Simulation summary

[GGA-PBEsol] GaAl2N3 (No. 156): static dielectric constant ε0 = 9.1
[GGA-PBEsol] Al3As2Sb (No. 44), ε = +2.4% along [100], all other strain components zero (remark: doubtful): static dielectric constant ε0 = 12.7
[GGA-PBEsol] Sc4AlGaN6 (No. 12), biaxially strained by +0.8% in the (001) plane: static dielectric constant ε0 = 90.6
[PBE+D3] α-BeCl2 (No. 72): static dielectric constant ε0 = 3.5
[GGA-PBE] A-type Y2O3 (No. 164), pressure: 5 GPa: static dielectric constant ε0 = 18.7 [measured: Y2O3 (Ia-3): static permittivity 15 (gate dielectric)]
[GGA-PBEsol] ordered Cd0.5Zn0.5S (No. 186), biaxially strained by -2% in the (10-10) plane (remark: doubtful): static dielectric constant ε0 = 9.3
[GGA-PBE] KBiTe2 (No. 166), biaxially strained by -0.8% in the (0001) plane (remark: doubtful): static dielectric constant ε0 = 32.0
[GGA-PBEsol] Mg2SbCl (No. 160) (remark: doubtful): static dielectric constant ε0 = 55.7